Calculated properties

Crystal & Space group & System & Method & Remark & Result \\
\hline
Li$_{2}$LaS$_{3}$ & #164 & - & LDA & - & density of states within about 0.2 eV of the Fermi energy 0.729 states/eV per atom \\
Cd$_{9}$Li & #123 & in the unit cell of Ag$_{9}$Li & HSE06 & doubtful: it relaxed to a cell whose proportions differ from the given one's by over 8% & density of states within about 0.2 eV of the Fermi energy 0.236 states/eV per atom \\
InS & #216 & - & r²SCAN+D3(BJ) & - & density of states within about 0.2 eV of the Fermi energy 0.587 states/eV per atom; Fermi velocity averaged over the Fermi surface 4.610 10⁵ m/s; energy per atom referenced to the R-3m structure 397.0 meV atom⁻¹ \\
Au3Cu & Cmmm & - & HSE03 & - & density of states within about 0.2 eV of the Fermi energy 0.260 states/eV per atom; Fermi velocity averaged over the Fermi surface 12.13 10⁵ m/s \\
ScZr2Al & P4/mmm & - & HSE06 & - & density of states within about 0.2 eV of the Fermi energy 0.876 states/eV per atom; isotropic shear modulus μ (Hill approximation) 44.54 GPa; aggregate Young's modulus Y (VRH) 114.6 GPa; elastic stiffness constant C$_{11}$ 138.8 GPa; elastic stiffness constant C$_{12}$ 72.83 GPa; elastic stiffness constant C$_{13}$ 62.56 GPa \\
MoReS3Te & P3m1 & - & HSE06+D3(BJ) & - & density of states within about 0.2 eV of the Fermi energy 0.279 states/eV per atom; isotropic shear modulus μ (Hill approximation) 51.82 GPa; aggregate Young's modulus Y (VRH) 126.9 GPa; elastic stiffness constant C$_{11}$ 239.9 GPa; elastic stiffness constant C$_{12}$ 49.32 GPa; elastic stiffness constant C$_{13}$ 26.45 GPa \\
IrRu$_{3}$ & #194 & - & PBEsol & doubtful & density of states within about 0.2 eV of the Fermi energy 0.836 states/eV per atom \\
AlGa$_{2}$ & #227 & - & LDA (VWN) & - & density of states within about 0.2 eV of the Fermi energy 0.399 states/eV per atom \\